First-principles data

With r2SCAN, we obtain for Ti<sub>3</sub>Co<sub>4</sub>Cu (space group #166) a density of 7.35 g/cm³, an energy above competing phases of 29 meV/atom, a cohesive energy of 4.88 eV/atom and a states at Fermi level of 0.43 per eV per atom.

With r²SCAN+rVV10, we obtain for the Sr<sub>6</sub>Nb<sub>2</sub>O<sub>11</sub> (1-13) surface (space group #1) a surface energy of 1.21 J/m².

Calculations on Na2InAlTe4 (space group I-4) with HSEsol yield a calculated band gap of 2.57 eV.

With Boltzmann equation in the hybrid HSE06, with O's mass set to 32, we obtain for VO (space group Pmmn) (temperature: 300, grain: 20, mass of: O, mass: 32.0) (remark: without scattering by spins) a lattice thermal conductivity along b at 300 K by the Boltzmann equation in HSE06, with one element's mass changed of 61.03 W/(m K), a lattice thermal conductivity along c at 300 K by the Boltzmann equation in HSE06, with one element's mass changed of 52.58 W/(m K) and a mean lattice thermal conductivity in grains of 20 nm at 300 K by the Boltzmann equation in HSE06, with one element's mass changed of 20.83 W/(m K).